Computed values

α-cristobalite SiO2(101) with 4.9 NH2 per nm², band of the scissor of NH2 bonded to Si (4 modes per cell) at the reacting site after the step N-H* + HfCl4 → N-HfCl3* + HCl, 1.6 nm² cell; DFT-PBEsol (remark: not checked against measurements; one of several forms of this termination; the product may have lower forms); absolute IR intensity A per cell (E-field perpendicular to the surface): 89 km/mol
bare Ru(0001), band of the in-plane vibration of H bonded to three Ru (the lower in wavenumber of 2 such; one mode per cell) at the reacting site before the step NMe2* + H* → HNMe2 (earlier: HNMe2 dissociates at a bond to H), 1.0 nm² cell; rev-vdW-DF2 (remark: not checked against measurements); absolute IR intensity A per cell (E-field perpendicular to the surface): 0.0 km/mol